Calculated properties

| Compound | Symmetry | System | Method | Remark | ΔE_sub [eV] |
|---|---|---|---|---|---|
| stannite HgCu2SiTe4 | - | Ga_Si defect, 1/4 substitution | PET-OMAD-S (machine-learned potential) | - | -0.69 |
| ordered Ge0.125Si0.875 | No. 1 | Co_Si defect (site 3 of 7), 1/28 substitution | rVV10 | doubtful: it includes the strain energy of another functional's geometry | 1.47 |
| Zr6CN3 | No. 146 | S_N defect (site 3 of 3), 1/9 substitution | r²SCAN | - | 0.78 |
| Pb2CuTeO6 | I4/m | F substituting for O (1-fold site), 1 in 30 | r²SCAN | - | -1.76 |
| ordered Si0.5Ge0.5 | No. 156 | Bi_Ge defect (next to 4 Si), 1/16 substitution | PET-MAD-S 1.6 (machine-learned potential) | - | 1.50 |
| HfTi3Si3Ge | Pm | Ta substituting for Ti (site 3 of 3), 1 in 12 | MACE-MPA-0 (machine-learned potential) | - | 0.50 |
| Hf4C3N | No. 221 | Ta_Hf defect (next to 6 C), 1/16 substitution | r²SCAN | doubtful | 0.70 |
| WNbS2Se2 | No. 156 | P_Se defect (next to 3 Nb), 1/8 substitution | r²SCAN+D3(BJ) | - | 1.66 |
| SnC | No. 156 | O_C defect (site 1 of 3), 1/12 substitution | MACE-MPA-0 (machine-learned potential) | - | -2.70 |
| ordered Hf0.5Zr0.5N | No. 123 | Na_Hf defect, 1/8 substitution | PET-OMAD-S (machine-learned potential) | - | 2.33 |
| ordered Sc0.75In0.25N | No. 139 | Hg_In defect, 1/4 substitution | GGA-PBEsol | - | 2.84 |
| Ge3C | No. 156 | Bi_Ge defect (site 6 of 6), 1/24 substitution | PBE+D3(BJ) | - | 1.84 |
| AlF3 | Cmcm | Sn substituting for Al (site 1 of 2), 1 in 6 | PW91 | doubtful: it includes the strain energy of another functional's geometry | 6.31 |
| ordered Si0.5Ge0.25Sn0.25 | No. 156 | S_Ge defect, 1/9 substitution | GGA-PBE | doubtful: it includes the strain energy of another functional's geometry | 0.03 |
| WSiC2 | No. 156 | N_C defect (next to 4 Si), 1/16 substitution | PET-MAD-S 1.6 (machine-learned potential) | - | -1.56 |
| ordered Sn0.2Si0.3Ge0.5 | No. 8 | Bi_Sn defect (site 2 of 2), 1/6 substitution | LDA | doubtful: it includes the strain energy of another functional's geometry | 0.97 |
| ordered Ta0.5Nb0.5Co2 | No. 216 | Mn_Co defect, 1/16 substitution | PET-OMat-S (machine-learned potential) | - | -0.07 |
| In4CN3 | No. 221 | O_C defect, 1/4 substitution | GGA-PBEsol | - | -6.12 |
| Ti8C5 | No. 166 | N_C defect (site 2 of 3), 1/10 substitution | r²SCAN | - | -2.08 |
| AlInCdO4 | No. 160 | Sn_In defect, at a (0001) biaxial strain of +1.5% (ordered structure's axes), site fraction 1/4 | GGA-PBEsol | - | 0.30 |
| InGaSb2 | Cm | Te substituting for Sb (next to 1 Ga and 3 In), under +2% of biaxial strain in the (11-20) plane ({110} on the underlying cubic axes), 1 in 18 | GGA-PBEsol | - | -0.06 |
| ordered AlAs0.5P0.5 | No. 115 | Ge_Al defect, 1/16 substitution | revPBE+D3(BJ) | doubtful: it includes the strain energy of another functional's geometry | 1.77 |
| perovskite MgKF3 | - | Cs_K defect, 1/7 substitution | r²SCAN+D4 | doubtful: it includes the strain energy of another functional's geometry | 0.78 |
| SnGe4STe4 | Cm | Bi substituting for Te (site 4 of 4), 1 in 12 | revTPSS | doubtful: it includes the strain energy of another functional's geometry | 0.98 |
| ordered Mg0.5Zn0.5Se | No. 156 | P_Se defect (next to 1 Mg and 3 Zn), biaxial ε∥ = -0.8% on (0001), doping level 1/18 | GGA-PBE | doubtful: it includes the strain energy of another functional's geometry | 2.25 |
| NbSiC2 | No. 156 | Zr_Nb defect (site 1 of 2), 1/8 substitution | r²SCAN | - | -0.36 |
| ordered TiSi0.5Ge0.5 | No. 47 | Zn_Si defect, 1/8 substitution | LDA | doubtful: it includes the strain energy of another functional's geometry | 0.50 |
| NbW2MoS8 | P-6m2 | As substituting for S (site 1 of 4), 1 in 24 | optB88-vdW | doubtful: it includes the strain energy of another functional's geometry | 2.36 |
| ordered In0.5Ga0.5S0.5Se0.5 | No. 160 | Zn_In defect, 1/7 substitution | PET-OMat-S+D3(BJ) (machine-learned potential) | - | 0.36 |
| LiAg7 | Fm-3m | Cu substituting for Ag (next to 12 Ag), 1 in 28 | GGA-PBE | doubtful: it includes the strain energy of another functional's geometry | 0.25 |
| 15R-SiC | - | N_C defect (site 4 of 5), 1/20 substitution | LDA | - | -0.85 |
| ordered PtGe0.25Si0.75 | No. 6 | Cu_Si defect (site 3 of 3), 1/12 substitution | PET-OMAD-S (machine-learned potential) | - | 0.73 |